- SrMg2N2 in P-3m1: MS2 hole mass (harmonic mean over directions) 0.507 m_e
- tetragonal HfSnC2 in P-4m2: DFT-PBE hole mass (harmonic mean over directions) 0.583 m_e
- rock-salt CaSe in Fm-3m, -1% biaxial strain in the (001) plane: DFT-PBEsol hole mass (harmonic mean over directions) 0.372 m_e, energy relative to the unstrained cell 2.251 meV/atom, mean in-plane stress, positive in tension -1.408 GPa
- ScAlN2 in P3m1, -4.5% biaxial strain in the (0001) plane: DFT (LDA) hole mass (harmonic mean over directions) 1.539 m_e
- trigonal lead metaantimonate in P-31m, +2% (0001) biaxial strain, out-of-plane dimension fixed: DFT-PBEsol hole mass (harmonic mean over directions) 0.700 m_e, energy relative to the unstrained cell 11.25 meV/atom, mean in-plane stress, positive in tension 6.263 GPa
- gamma-cuprous iodide in F-43m: DFT-PBE hole mass (harmonic mean over directions) 0.443 m_e; vs experiment: hole mass 1.4 m_e (γ)
- tetragonal InAl2AsSb2 in I-4m2: AM05 hole mass (harmonic mean over directions) 0.111 m_e
- cubic CsK2P in Fm-3m: DFT-PBEsol (remark: doubtful) hole mass (harmonic mean over directions) 0.828 m_e
- w-aluminum nitride, -0.75% biaxial strain parallel to (0001): DFT (r2SCAN) hole mass (harmonic mean over directions) 0.670 m_e
- wurtzite zinc(II) oxide, -1.5% biaxial strain parallel to (0001): DFT (LDA) hole mass (harmonic mean over directions) 0.458 m_e, energy relative to the unstrained cell 3.940 meV/atom, mean in-plane stress, positive in tension -3.624 GPa; vs experiment: unstrained ZnO (wurtzite, P63mc): hole mass 0.59 m_e (single value)
- w-boron nitride in P6_3mc: GFN1-xTB (tight binding) hole mass (harmonic mean over directions) 0.974 m_e
- tetragonal Cs2SnBr2Cl4 in I4/mmm: DFT-PBEsol (remark: doubtful) hole mass (harmonic mean over directions) 1.298 m_e
- hexagonal cadmium(II) sulfide: PBE+D3 hole mass (harmonic mean over directions) 0.350 m_e; vs experiment: hole mass 0.8 m_e (wurtzite)
- cubic potassium bismuthide, at the lattice parameters of K3Sb: WC (remark: doubtful) hole mass (harmonic mean over directions) 0.249 m_e
- zinc-blende aluminum arsenide, under an applied pressure of 2 GPa: DFT (r2SCAN) hole mass (harmonic mean over directions) 0.274 m_e
- cristobalite-type boron phosphate: DFT (LDA) (remark: doubtful) hole mass (harmonic mean over directions) 3.481 m_e
- cubic Cs2GeH6 in Fm-3m: DFT-PBEsol hole mass (harmonic mean over directions) 1.306 m_e, shear modulus (Hill average) 9.35 GPa, Young's modulus (Hill average) 23.94 GPa, elastic constant C11 29.52 GPa, elastic constant C12 12.41 GPa
- rhombohedral magnesium cyanamide in R-3m: DFT (r2SCAN) hole mass (harmonic mean over directions) 1.171 m_e
- half-Heusler TiNiGe in F-43m: DFT-PBEsol hole mass (harmonic mean over directions) 0.877 m_e, shear modulus (Hill average) 90.42 GPa, Young's modulus (Hill average) 228.3 GPa, elastic constant C11 263.9 GPa, elastic constant C12 108.3 GPa
- rhombohedral ordered GeS0.5Te0.5 in R3m, +1% (0001) biaxial strain, out-of-plane dimension fixed: rev-vdW-DF2 (remark: doubtful) hole mass (harmonic mean over directions) 0.259 m_e
- tetragonal InAl2PAs2 in I-4m2: DFT-PBEsol hole mass (harmonic mean over directions) 0.202 m_e, shear modulus (Hill average) 35.75 GPa, Young's modulus (Hill average) 91.82 GPa, elastic constant C11 127.6 GPa, elastic constant C12 32.33 GPa
- trigonal ordered Ga0.5Al0.5P in P3m1: DFT-PBEsol hole mass (harmonic mean over directions) 0.320 m_e, shear modulus (Hill average) 47.75 GPa, Young's modulus (Hill average) 120.8 GPa, elastic constant C11 155.9 GPa, elastic constant C12 57.10 GPa
- NaCl-type barium sulphide, +2% biaxial strain parallel to (001): DFT-PBEsol hole mass (harmonic mean over directions) 0.543 m_e, shear modulus (Hill average) 24.93 GPa, Young's modulus (Hill average) 61.85 GPa, energy relative to the unstrained cell 7.877 meV/atom, mean in-plane stress, positive in tension 2.038 GPa
- fluorite cadmium(II) fluoride, under an applied pressure of 10 GPa: WC hole mass (harmonic mean over directions) 2.774 m_e
- YPS4 in I-4: DFT-PBEsol hole mass (harmonic mean over directions) 0.568 m_e, shear modulus (Hill average) 17.02 GPa, Young's modulus (Hill average) 43.01 GPa, elastic constant C11 67.65 GPa, elastic constant C12 15.00 GPa
- SrPbMo2O8 in I-4: DFT-PBEsol hole mass (harmonic mean over directions) 1.972 m_e, shear modulus (Hill average) 29.82 GPa, Young's modulus (Hill average) 78.79 GPa, highest zone-centre vibration of the computed cell 871.8 cm⁻¹, energy of mixing from SrMoO4 and PbMoO4 in the I41/a structure -0.507 meV/atom, Poisson's ratio (Hill average) 0.321
- wolframite indium tantalate, at the lattice parameters of YTaO4: DFT (LDA) (remark: doubtful) hole mass (harmonic mean over directions) 3.217 m_e
- tetragonal ScAl2N3 in I-4m2: DFT-PBE (remark: doubtful) hole mass (harmonic mean over directions) 1.812 m_e
- trigonal ScGaPAs in P3m1: PW91 (remark: doubtful) hole mass (harmonic mean over directions) 0.190 m_e
- tetragonal GaAl2N3 in I4/mmm, -1.5% biaxial strain parallel to (100): DFT-PBE (remark: doubtful) hole mass (harmonic mean over directions) 0.561 m_e
- B1 barium telluride, -2% biaxial strain parallel to (110): DFT-PBEsol hole mass (harmonic mean over directions) 0.353 m_e, shear modulus (Hill average) 18.54 GPa, Young's modulus (Hill average) 47.42 GPa, energy relative to the unstrained cell 6.820 meV/atom, mean in-plane stress, positive in tension -1.298 GPa
- rock-salt calcium sulphide in Fm-3m: DFT-PBE hole mass (harmonic mean over directions) 0.492 m_e